Simulation summary

With r²SCAN, we obtain for a neutral missing Mo atom (next to 3 Al, 10 Mo and 1 Ti) in TiMo6Al (C2/m, monoclinic) (24-atom cell, chemical potentials of the pure elements) an E_f of 3.06 eV.
With GGA-PBEsol, we obtain for a TiSiSb(100) slab (P4/nmm, tetragonal) (5.4 Å thick layer) a DOS within ~0.2 eV of EF of 0.842 states/eV per atom.
With optB88-vdW, we obtain for a BaCaZnP2(100) slab (Cmc2_1, orthorhombic) (4.2 Å thick layer) an electron affinity (EA) of 1.78 eV.
With r²SCAN, we obtain for the (110) surface of HfTiSe4 (Imma) (5.2 Å film) a surface energy γ of 0.42 J m-2.
With SevenNet-0 (machine-learned potential), we obtain for a SnGe5(010) slab (P2_1/m, monoclinic) (6.2 Å film with H-terminated surfaces) a surface formation energy with respect to the bulk and H2 molecules of 0.094 J m-2.
With GGA-PBEsol, we obtain for YCo4Sn6 (I-42m, tetragonal) a single-crystal elastic constant C33 of 213.8 GPa, a single-crystal elastic constant C44 of 63.69 GPa, a Hill-averaged Poisson ratio of 0.283, a speed of sound (longitudinal, polycrystalline) of 4.791 km s⁻¹, a polycrystalline transverse sound velocity of 2.635 km s⁻¹ and an elastic Debye temperature θD of 331.1 K.
With r2SCAN-L, we obtain for the (110) surface of Ti3MoGa2 (P4/mmm) (11.3 Å film) a vacuum work function of 4.41 eV.
Calculations on a La atom occupying a Ti lattice site in titanium dioxide-II (1 out of 8) with r2SCAN+D3(BJ)-ATM yield a substitutional energy of 2.83 eV.